{"formula": "Na4KI5", "sg": "Immm", "xc": "DFT-r2SCAN", "remark": "without LO-TO splitting", "highest-frequency Γ mode without LO–TO splitting [cm⁻¹]": 160}
{"formula": "copper aluminum oxide", "sg": "R-3m", "xc": "WC", "strong-absorption edge at α = 10 × 10⁴ cm⁻¹ [eV]": 2.633, "optical reflectivity at a wavelength of 589 nm [%]": 19.79, "RI at 589 nm": 2.563, "extinction coefficient κ (λ = 589 nm)": 0.295, "RI at 193 nm": 1.875, "extinction coefficient κ (λ = 193 nm)": 0.806}
{"formula": "K3H3BrCl2I3", "sg": "P1", "xc": "DFT-PBEsol", "average volume per atom [A^3/atom]": 36.4}
{"formula": "ZrTi5O2", "sg": "Imm2", "xc": "SevenNet-l3i5 (machine-learned potential)", "ν_H": 0.319, "polycrystalline P-wave velocity [km s⁻¹]": 5.801, "polycrystalline transverse sound velocity [km s⁻¹]": 2.992, "Θ_D (elastic) [K]": 408.0}
{"formula": "NaPbCl3", "sg": "Pm", "xc": "DFT-PBEsol", "static k value": 11.6}
{"formula": "Cu2ZnI4", "sg": "P-42m", "xc": "PET-OMat-S (machine-learned potential)", "elastic tensor component C44 [GPa]": 17.83, "ν_H": 0.278, "polycrystalline P-wave velocity [km s⁻¹]": 2.758, "polycrystalline transverse sound velocity [km s⁻¹]": 1.530, "Θ_D (elastic) [K]": 159.9}
{"formula": "CdBe4S2Se3", "sg": "Imm2", "case": "-1.5% [010] uniaxial strain", "xc": "DFT-r2SCAN", "energy difference ΔE with respect to the unstrained lattice [meV/atom]": 1.604, "uniaxial stress (+ tensile, − compressive) [GPa]": -1.931}
{"formula": "Sc3In3HfSe8", "sg": "R-3m", "xc": "DFT-HSE06", "calculated E_g [eV]": 0.56}